Computed values

Task: estimate the ωB97X-D3(BJ) result for gaseous NiCl2(SMe2)⁺ (doublet, cation of: dichloro(dimethyl sulfide)nickel) (remark: a ground state's spin is unsure).
Answer: ZPE correction 2.214 eV

Task: estimate the ωB97X-D3(BJ) result for gaseous GeCl2(NMe2)⁺ (singlet, cation of: dichloro(dimethylamido)germanium).
Answer: ZPE correction 2.366 eV

Q: What does ωB97X-D3(BJ) give for gaseous Ni(CO)3(NH3)⁻ (doublet, in loosely held pieces, anion of: amminetricarbonylnickel)?
A: The ZPE correction is 1.601 eV.

Q: What does ωB97X-D3(BJ) give for gaseous SnClBr⁺ (doublet, cation of: bromochlorotin)?
A: The ZPE correction is 0.048 eV.